r²SCAN run on WMoN2 in Pmm2 finished: d_max from W to its first coordination shell = 2.192 Å
PET-MAD-S 1.6 (machine-learned potential) run on potassium sodium bromide K3Na2Br5 in No. 139 finished: K_0 = 17 GPa
GGA-PBE run on magnesium ruthenium phosphide MgRuP2 in No. 160, 1 GPa finished: volumetric strain = -1.196 %
PET-OMAD-S (machine-learned potential) run on CPbSiSn in No. 25 finished: E_f = 0.40 eV per atom
SevenNet-0 (machine-learned potential) run on intermetallic Th3Au4 in No. 148 finished: cell volume per atom = 25.1 Å³/atom
GGA-PBE run on copper indium gallium selenide Cu2InGaSe4 in No. 82, +3% (100) biaxial strain finished: energy difference ΔE with respect to the unstrained lattice = 7.796 meV atom⁻¹, mean in-plane stress σ_∥ (positive = tensile) = 1.653 GPa
PBEsol+D3(BJ) run on potassium selenide K2Se5 in No. 19 finished: hole effective mass (harmonic mean over directions) = 1.451 m₀
HSE06@PBE run on GeSbSe4Y, 2D form, keeping the GeBiSbSe4 lattice finished: calculated E_g (direct) = 1.824 eV
GGA-PBE run on intermetallic ZnTiIr2 in No. 225, -2.4% (111) biaxial strain finished: energy difference ΔE with respect to the unstrained lattice = 24.55 meV atom⁻¹, mean in-plane stress σ_∥ (positive = tensile) = -11.73 GPa
PET-OMat-S (machine-learned potential) run on EuPd2As2 in P4/mmm finished: cell volume per atom = 19.8 Å³/atom
GGA-PBE run on SnCdSe2, sheet (remark: doubtful) finished: E_vac − E_CBM = 3.79 eV
PET-OMat-S (machine-learned potential) run on Cd6S3Se2Te in No. 8, -1% axial strain in the [001] direction finished: energy difference ΔE with respect to the unstrained lattice = 0.356 meV atom⁻¹, uniaxial stress (tension positive) = -0.389 GPa
GGA-PBE run on trigonal F6Li2Zr (remark: doubtful) finished: effective mass of electrons = 4.62 m₀
GGA-PBE run on BrIOV, 2D form (remark: doubtful) finished: length of lattice vector a = 3.797 Å
GGA-PBE run on AgHgAsS3 in Cc, +0.5% biaxial strain in the (001) plane finished: effective mass of electrons = 0.52 m₀
GGA-PBE run on iridium platinum silicide IrPtSi2 in No. 11, +2% (010) biaxial strain finished: density of states N(E) averaged over approximately E_F ± 0.2 eV = 0.193 states/eV per atom, energy difference ΔE with respect to the unstrained lattice = 12.76 meV atom⁻¹, mean in-plane stress σ_∥ (positive = tensile) = 6.538 GPa
GGA-PBE run on FHLa in No. 216, 12 GPa finished: density of states N(E) averaged over approximately E_F ± 0.2 eV = 0.410 states/eV per atom, ⟨v_F⟩ = 4.463 10⁵ m/s
GGA-PBEsol run on C15 Ni2Zr finished: lowest zone-centre optic mode frequency (negative when imaginary) = 98.23 cm⁻¹
GGA-PBE run on β-AsBiO4, -2% (001) biaxial strain finished: hole effective mass (harmonic mean over directions) = 0.988 m₀, energy difference ΔE with respect to the unstrained lattice = 7.945 meV atom⁻¹, mean in-plane stress σ_∥ (positive = tensile) = -4.763 GPa
PBE+U run on potassium copper nickel fluoride K4Cu3NiF12 in No. 229 finished: E_f = -2.44 eV per atom
rev-vdW-DF2 run on AlB3N4 in No. 44 (remark: doubtful) finished: hole effective mass (harmonic mean over directions) = 1.123 m₀
PET-OMat-S (machine-learned potential) run on intermetallic HfNi4Sn in No. 216 finished: E_f = -0.39 eV per atom
MACE-MPA-0 (machine-learned potential) run on Ce3Ga in Pm-3m finished: cell volume per atom = 25.4 Å³/atom
GGA-PBE run on hafnium titanium vanadium oxide Hf2TiVO8 in No. 12, biaxially strained by -2.4% in the (001) plane, cell otherwise fixed (remark: doubtful) finished: density of states N(E) averaged over approximately E_F ± 0.4 eV = 0.252 states/eV per atom, spin polarization P close to the Fermi level = 98.06 %